{"formula": "amorphous SiO2 between TiN(001) electrodes with 1.7 more O per nm²", "case": "N atom (bonded to 1 Si at 1.74 Å and 4 Ti at 2.13 to 2.51 Å; 0.7 Å outside the electrode's outer plane) in a stack", "xc": "PBEsol ΔSCF on r2SCAN geometries", "remark": "atoms' shifts narrowly missed their lab check; one small model of the interface", "core-level N 1s binding energy (from the Fermi level, calibrated to one measured line) [eV]": 397.06, "core-level N 1s binding-energy shift (relative to the mean line inside the electrode) [eV]": -0.38, "initial-state part of the N 1s shift (relative to the mean line inside the electrode) [eV]": -0.59, "final-state (screening) part of the N 1s shift (relative to the mean line inside the electrode) [eV]": 0.21}
{"formula": "zinc-blende indium(III) phosphide", "case": "V_{In}-mediated Ge_{In} diffusion, path: the lowest for long-range travel, charge -2", "xc": "r2SCAN meta-GGA", "remark": "this method missed its lab check", "migration barrier at a hydrostatic volume change of -1.5% [eV]": 2.575, "migration barrier at a hydrostatic volume change of +1.5% [eV]": 2.573, "migration barrier at -2% biaxial strain in the (001) plane in the most favourable orientation [eV]": 2.364, "migration barrier at +2% biaxial strain in the (001) plane in the most favourable orientation [eV]": 2.431, "migration barrier at -1% strain under uniaxial stress along [110] in the most favourable orientation [eV]": 2.516, "migration barrier at +1% strain under uniaxial stress along [110] in the most favourable orientation [eV]": 2.556}
{"formula": "CH3NH(a) → CH2NH(a) + H(a) on TiN(100)-N/Ti", "xc": "RPBE//rev-vdW-DF2", "remark": "not checked against measurements", "reaction energy (each species adsorbed separately) [eV]": 1.12}
{"formula": "additional antimony atom in the amorphous Si3N4 matrix", "case": "+3 charge state, Fermi level at the middle of the gap, averaged over supercells using the most stable site in each", "xc": "HSE06 on r2SCAN geometries", "remark": "not checked against measurements; a learned potential made the glass; the guest binds to a flaw of the glass in some cells", "solution energy (against a free Sb atom) [eV]": 2.13}